First-principles data

1. tetragonal PbTiO3 in P4mm, +1% uniaxial strain along [001]: PET-MAD-S 1.6 (machine-learned potential) energy relative to the unstrained cell 0.119 meV/atom, uniaxial stress, positive in tension 0.224 GPa
2. CoNi3Si8 in Pm-3m, -1.5% (111) biaxial strain, out-of-plane dimension fixed: GGA-PBE energy relative to the unstrained cell 7.462 meV/atom, mean in-plane stress, positive in tension -6.083 GPa
3. CdSnO3 in R32, under biaxial strain of -1.5% in the (0001) plane: MACE-MPA-0 (machine-learned potential) energy relative to the unstrained cell 5.127 meV/atom, mean in-plane stress, positive in tension -4.120 GPa
4. ordered W0.5Mo0.5Se2 in Pmmn, under biaxial strain of +0.5% in the (010) plane: PET-OMat-S+D3(BJ) (machine-learned potential) energy relative to the unstrained cell 0.682 meV/atom, mean in-plane stress, positive in tension 1.054 GPa
5. TeO2 in P43212, +1.6% biaxial strain in the (001) plane: GGA-PBE energy relative to the unstrained cell 1.097 meV/atom, mean in-plane stress, positive in tension 0.949 GPa
6. In2Ge2O7 in Fd-3m, +2% (001) biaxial strain, out-of-plane dimension fixed: PET-OMat-S (machine-learned potential) energy relative to the unstrained cell 12.05 meV/atom, mean in-plane stress, positive in tension 8.373 GPa
7. Si2CGe in P3m1, +3% (0001) biaxial strain, out-of-plane dimension fixed: GGA-PBEsol (remark: doubtful) energy relative to the unstrained cell 19.42 meV/atom
8. MnCr2O4 in I41md, +3% biaxial strain in the (100) plane: rigid-ion Morse (force field) (remark: doubtful) energy relative to the unstrained cell 16.93 meV/atom, mean in-plane stress, positive in tension 8.200 GPa
9. Mg2HgSeTe2 in I-4m2, +3.6% biaxial strain in the (001) plane: GGA-PBE energy relative to the unstrained cell 8.859 meV/atom, mean in-plane stress, positive in tension 1.210 GPa
10. ordered Sc0.8Al0.2N in C2/m, under biaxial strain of -2% in the (010) plane: PET-OMat-S (machine-learned potential) energy relative to the unstrained cell 12.99 meV/atom, mean in-plane stress, positive in tension -9.758 GPa
11. Ni2B in I4/mcm, under biaxial strain of -2% in the (100) plane: PET-OMAD-S (machine-learned potential) energy relative to the unstrained cell 8.432 meV/atom, mean in-plane stress, positive in tension -7.990 GPa
12. Mo2Ru3 in R-3m, +2% (10-10) biaxial strain, out-of-plane dimension fixed: GGA-PBE (remark: doubtful) energy relative to the unstrained cell 21.52 meV/atom